Simulation summary

1. tetragonal cobalt distannide (110) on face-centered cubic palladium (100): r²SCAN+rVV10 W_sep 3.37 J/m^2, shortest film–substrate distance 2.60 angstrom, contact potential difference -0.564 eV
2. cubic lead selenide (100) on trigonal calcium magnesium nitride (0001): r²SCAN+rVV10 W_sep 0.713 J/m^2, shortest film–substrate distance 2.45 angstrom, potential step due to the interface dipole 0.868 eV
3. palladium (001) on a tungsten trioxide (010) substrate: r²SCAN+rVV10 (remark: this method failed a lab check: a work of adhesion's change between two substrates) W_sep 0.740 J/m^2, metal–substrate work of adhesion W_a (not exceeding 2σ_metal) 0.739 J/m^2, contact angle 130 deg
4. body-centered cubic sodium (110) on full-Heusler Co2FeAl (110): r²SCAN+rVV10 W_sep 1.47 J/m^2, shortest film–substrate distance 2.79 angstrom, contact potential difference -1.83 eV
5. fcc copper (111) on cubic Co2MnGa (111), fit 2: r²SCAN+rVV10 W_sep 3.75 J/m^2, shortest film–substrate distance 2.30 angstrom, contact potential difference 0.516 eV
6. Cmc21 MoP2(010) on R-3m BaTiF6(11-20): r²SCAN+rVV10 (remark: this method failed a lab check: work of separation) W_sep 0.217 J/m^2
7. Pnma GeSe(001) on C2/c GdNbO4(010): r²SCAN+rVV10 W_sep 0.373 J/m^2, shortest film–substrate distance 2.68 angstrom, potential step due to the interface dipole -0.122 eV
8. tetragonal Sr3Ti2O7 (001) on cubic zinc sulfide (110), fit 2: r²SCAN+rVV10 W_sep 0.570 J/m^2, shortest film–substrate distance 1.91 angstrom, potential step due to the interface dipole -1.94 eV
9. tetragonal mercuric iodide (001) on cubic cesium hydride (100): r²SCAN+rVV10 W_sep 0.378 J/m^2, shortest film–substrate distance 2.49 angstrom, potential step due to the interface dipole 2.39 eV
10. orthorhombic niobium monoboride (010) on hexagonal titanium (10-10): r²SCAN+rVV10 W_sep 4.67 J/m^2, shortest film–substrate distance 2.47 angstrom, contact potential difference 0.253 eV
11. bilayer Pb2Bi2Se5: r²SCAN+rVV10 (remark: this method failed a lab check: work of separation) work of separation W_sep 0.303 J/m^2
12. gallium selenide (0001) [P63/mmc] on orthorhombic magnesium germanium nitride (100): r²SCAN+rVV10 W_sep 0.369 J/m^2, shortest film–substrate distance 3.14 angstrom, potential step due to the interface dipole -0.00702 eV
13. orthorhombic chrome carbide (001) on orthorhombic La2TiO5 (100): r²SCAN+rVV10 (remark: this method failed a lab check: work of separation) W_sep 1.96 J/m^2
14. cubic hafnium oxide (111) on tetragonal praseodymium oxytelluride (101): r²SCAN+rVV10 W_sep 0.458 J/m^2, shortest film–substrate distance 2.67 angstrom, potential step due to the interface dipole 0.178 eV
15. tetragonal manganese dioxide (100) on cubic lead sulfide (100): r²SCAN+rVV10 W_sep 0.912 J/m^2, shortest film–substrate distance 2.37 angstrom, potential step due to the interface dipole 2.45 eV
16. cuprite cuprous oxide (111) on 4H silicon carbide (0001)A: r²SCAN+rVV10 W_sep 3.51 J/m^2, shortest film–substrate distance 1.66 angstrom, potential step due to the interface dipole -1.47 eV
17. face-centered cubic aluminum (100) on 3R-CuCrO2 (1-102): r²SCAN+rVV10 (remark: this method failed a lab check: work of separation) W_sep 1.58 J/m^2
18. P63mc MgTe(11-20) on P-31m PbSb2O6(10-12): r²SCAN+rVV10 W_sep 1.43 J/m^2, shortest film–substrate distance 1.93 angstrom, potential step due to the interface dipole 0.397 eV
19. B1 lithium fluoride (100) on trigonal Ge2As2Te5 (0001): r²SCAN+rVV10 W_sep 0.218 J/m^2, shortest film–substrate distance 3.29 angstrom, potential step due to the interface dipole 0.0292 eV
20. tetragonal lanthanum copper oxysulfide (101) on hexagonal aluminum nitride (10-10): r²SCAN+rVV10 W_sep 1.44 J/m^2, shortest film–substrate distance 1.80 angstrom, potential step due to the interface dipole -0.137 eV
21. Cmc21 Ag2GeS3(100) on I-42d CuGaS2(101): r²SCAN+rVV10 W_sep 0.488 J/m^2, shortest film–substrate distance 2.21 angstrom, potential step due to the interface dipole -0.189 eV
22. R-3c GaF3(01-12) on Pca21 HfO2(100): r²SCAN+rVV10 W_sep 2.23 J/m^2, shortest film–substrate distance 1.89 angstrom, potential step due to the interface dipole 2.44 eV
23. cubic osmium monosilicide (110) on trigonal silica (01-11): r²SCAN+rVV10 W_sep 1.41 J/m^2, shortest film–substrate distance 1.67 angstrom, potential step due to the interface dipole 0.530 eV
24. I41/amd Sn(110) on Fd-3m SrPd2(111): r²SCAN+rVV10 W_sep 2.15 J/m^2, shortest film–substrate distance 2.53 angstrom, contact potential difference 1.64 eV
25. orthorhombic Nb2B3 (010) on wurtzite-stannite Cu2HgSiS4 (110): r²SCAN+rVV10 (remark: this method failed a lab check: work of separation) W_sep 2.15 J/m^2
26. Fm-3m Al(100) on Fm-3m YSe(100): r²SCAN+rVV10 W_sep 1.65 J/m^2, shortest film–substrate distance 3.22 angstrom, contact potential difference 1.79 eV
27. I4/mcm CuAl2(211) on Fm-3m LaN(100): r²SCAN+rVV10 (remark: this method failed a lab check: work of separation) W_sep 1.75 J/m^2
28. I41/amd Sn(110) on Fm-3m TiN(100), fit 2: r²SCAN+rVV10 W_sep 1.06 J/m^2, shortest film–substrate distance 2.97 angstrom, contact potential difference 1.69 eV
29. tetragonal tin (101) on NaCl-type protactinium nitride (111): r²SCAN+rVV10 W_sep 2.68 J/m^2, shortest film–substrate distance 3.16 angstrom, contact potential difference 0.898 eV
30. cubic zinc selenide (110) on antiferroelectric lead zirconate (001): r²SCAN+rVV10 W_sep 0.668 J/m^2, shortest film–substrate distance 2.02 angstrom, potential step due to the interface dipole 1.72 eV
31. rhombohedral RbLaS2 (10-14) on cubic indium phosphide (110): r²SCAN+rVV10 W_sep 0.613 J/m^2, shortest film–substrate distance 2.62 angstrom, potential step due to the interface dipole -1.63 eV
32. Pm-3m ScPt3(110) on P63/mmc LiO(11-20), fit 2: r²SCAN+rVV10 (remark: this method failed a lab check: work of separation) W_sep 4.32 J/m^2